DFT results

compound  method  remark  activation enthalpy at 298 K (from separated reactants, doublet path) [kJ/mol]
the gas-phase abstraction SiH3I + H → SiH3 + HI  r2SCAN-D4//ωB97X-D3(BJ)  the same calculation in ωB97M-V missed its lab check on activation energies; the saddle lies below the separated products  -2.7